At the LDA level, a (010) film of ZrO2 (about 10 Å thick, with Se for the outermost O) shows an ionization energy of 6.72 eV.
At the PBEsol level, a freestanding sheet of SnS2 shows an ionization energy of 6.73 eV.
At the LDA level, a (110) slab of CsI (approx. thickness 11 Å, K instead of the outermost Cs) shows an ionization energy of 5.61 eV.
According to PBE, the (110) face of zinc-blende BP in F-43m (film thickness 19.2 Å) has an ionization energy of 5.27 eV.
At the PBE0@PBE level, a Zr-on-Hf substitution in a sheet of SnGeHf2O6 (1 out of 6) (remark: doubtful) shows an ionization energy of 6.98 eV.
According to PBEsol, the (11-20) face of La2YLuO6 in P3m1 (film thickness 3.8 Å) has an ionization energy of 4.46 eV.
According to revPBE+D3(BJ), the (110) face of chalcopyrite MgSiAs2 (film thickness 10.5 Å) has an ionization energy of 4.94 eV.
At the TPSS level, the (110) face of zinc-blende HgSe (film thickness 4.4 Å) shows an ionization energy of 5.43 eV. Measurements on HgSe (F-43m) find an ionisation energy of 5.8 eV (photoelectric threshold).
At the r2SCAN level, a neutral vacancy on the S sublattice (site 5 of 8) in a sheet of BiIr2NbS8 (periodic cell with 36 atoms) (remark: doubtful) shows an ionization energy of 5.87 eV.
At the PBEsol level, the (11-20) face of delafossite CuInO2 in R-3m (film thickness 9.9 Å) shows an ionization energy of 4.61 eV.
According to PBE, the (10-10) face of ordered Cd0.5Zn0.5S in P63mc (film thickness 6.9 Å) has an ionization energy of 5.79 eV.
At the PBE level, the (11-20) face of ordered Mg0.5Zn0.5O in P3m1 (film thickness 6.6 Å) shows an ionization energy of 5.81 eV.
At the HSE06 level, the (10-10) surface of wurtzite InSb in P63mc (8.1 Å film) shows an ionization energy of 4.96 eV. Measurements on InSb (F-43m) find an ionisation energy of 4.8 eV (photoemission threshold).
According to r2SCAN, the (110) surface of Ba2YTaO6 in Fm-3m (6.0 Å film) has an ionization energy of 5.16 eV.
At the PBE level, the (010) face of Cd2ZnS2Se in Imm2 (film thickness 6.2 Å) shows an ionization energy of 5.66 eV.
According to PBEsol, the (11-20) face of InScZnO4 in R3m (film thickness 5.1 Å) has an ionization energy of 5.43 eV.
At the PBE+D3(BJ) level, a sheet of HfNCl in R-3m (1 layer) shows an ionization energy of 6.67 eV.
According to PBEsol+D3(BJ), the (0001) face of 4H-C (slab thickness 4.1 Å, H-passivated) has an ionization energy of 3.96 eV.
According to HSE06@PBE, the (010) face of Li3Ga2AlO6 in C2/m (film thickness 4.3 Å) has an ionization energy of 6.66 eV.
At the PBEsol+D3(BJ) level, the (010) face of ordered Ge0.25Si0.75O2 in Cmmm (film thickness 9.1 Å) shows an ionization energy of 7.54 eV.
According to HSE06@PBE, the (001) face of alpha-cristobalite GeO2 in P41212 (film thickness 9.1 Å) has an ionization energy of 9.53 eV.
At the AM05 level, a sheet of GaTeCl shows an ionization energy of 6.52 eV.
According to HSEsol, a sheet of Bi3SbSe2Te4 in Cm (2 layers) (remark: doubtful) has an ionization energy of 5.97 eV.
According to PBEsol+D3, a freestanding sheet of BiSb3Se2Te4 in Pm (N = 2 layers) has an ionization energy of 4.88 eV.
At the HSE06 level, the (10-10) surface of wurtzite InN in P63mc (12.3 Å film) shows an ionization energy of 5.69 eV.
At the PBE level, the (100) face of Cd3STe2 in I-4m2 (film thickness 9.1 Å) shows an ionization energy of 5.34 eV.
At the LDA level, the (110) face of 3C-SiC (slab thickness 15.5 Å, H-passivated) shows an ionization energy of 5.20 eV.
At the r2SCAN level, a neutral vacancy on the W sublattice (next to 5 S and 1 Se) in a sheet of W2MoS5Se (periodic cell with 27 atoms) (remark: doubtful) shows an ionization energy of 5.75 eV.
At the PBE level, the (110) face of LiPS3 in C2/m (film thickness 22.5 Å) shows an ionization energy of 6.43 eV.
According to LDA, a sheet of monoclinic InSe in C2/m (1 layer) has an ionization energy of 5.60 eV.
At the LDA level, the (010) face of LiGaS2 in Pna21 (film thickness 7.9 Å) shows an ionization energy of 6.54 eV.
According to PBEsol, the (100) face of In2GaSb3 in I-4m2 (film thickness 4.5 Å) has an ionization energy of 4.77 eV.